Calculated properties

## HfRhSi (Pnma, no. 62), dilute limit of Mo doping
r2SCAN meta-GGA results
molybdenum heat of solution: -0.39 eV
enthalpy of solution of Mo at saturation: -0.18 eV
ΔV_rel(Mo): -5.7 Å³